Computed values

According to DFT-r2SCAN, MgPt₅P in P4/mmm has a ρ of 16.09 g/cm3, a decomposition energy (negative if stable) of -76 meV/atom, a cohesive energy (E_coh) of 5.43 eV atom⁻¹ and a density of states at the Fermi level of 0.39 per eV per atom.
According to DFT-r2SCAN, Lu₄Nb₃O₁₂(AsO₄) in P1 has a ρ of 7.72 g/cm3, a decomposition energy (negative if stable) of 0 meV/atom and a cohesive energy (E_coh) of 6.75 eV atom⁻¹.
According to DFT-r2SCAN, ScHf₂N in P6₃/mmc has a ρ of 9.77 g/cm3, a decomposition energy (negative if stable) of 157 meV/atom, a cohesive energy (E_coh) of 6.33 eV atom⁻¹ and a density of states at the Fermi level of 0.75 per eV per atom.
According to r2SCAN+rVV10, MgMnBr₅ in P1 has a ρ of 4.11 g/cm3, a decomposition energy (negative if stable) of 66 meV/atom and a cohesive energy (E_coh) of 3.02 eV atom⁻¹.
According to DFT-r2SCAN, Na₂Nb₂(P₂O₇)₃ in P6₃/m has a ρ of 2.76 g/cm3, a decomposition energy (negative if stable) of -30 meV/atom and a cohesive energy (E_coh) of 5.57 eV atom⁻¹.
At the DFT-r2SCAN level, Ta2Zn in I4/mmm (no spin) shows a ρ of 14.20 g/cm3, a cohesive energy (E_coh) of 5.70 eV atom⁻¹ and a density of states at the Fermi level of 1.083 per eV per atom.
At the r2SCAN+rVV10 level, Y4Ni2RuI2 in P-3m1 shows a ρ of 6.11 g/cm3, a decomposition energy (negative if stable) of 68 meV/atom, a cohesive energy (E_coh) of 4.79 eV atom⁻¹ and a density of states at the Fermi level of 0.77 per eV per atom.
At the r2SCAN+rVV10 level, Mg₃WO₆ in R3 shows a ρ of 5.62 g/cm3, a decomposition energy (negative if stable) of 22 meV/atom and a cohesive energy (E_coh) of 5.90 eV atom⁻¹.
At the DFT-r2SCAN level, ordered W₀.₅Mo₀.₅B in Amm2 shows a ρ of 12.13 g/cm3, a decomposition energy (negative if stable) of 13 meV/atom, a cohesive energy (E_coh) of 6.94 eV atom⁻¹ and a density of states at the Fermi level of 0.40 per eV per atom.
At the DFT-r2SCAN level, Li₆BaPd in Imm2 (spin polarization neglected) shows a ρ of 2.38 g/cm3, a cohesive energy (E_coh) of 2.06 eV atom⁻¹ and a density of states at the Fermi level of 0.379 per eV per atom.
In experiments on BN (P63/mmc), the density is 2.25 g/cm³ (layered, graphite-like) and the cohesive energy is 6.6 eV per atom (hexagonal). According to DFT-r2SCAN, boron nitride in P6₃/mmc has a ρ of 2.21 g/cm3, a decomposition energy (negative if stable) of -1242 meV/atom and a cohesive energy (E_coh) of 6.87 eV atom⁻¹.
According to DFT-r2SCAN, Sr₂CuCoO₅ in I4mm has a ρ of 5.50 g/cm3, a decomposition energy (negative if stable) of 148 meV/atom, a cohesive energy (E_coh) of 4.78 eV atom⁻¹ and a density of states at the Fermi level of 0.15 per eV per atom.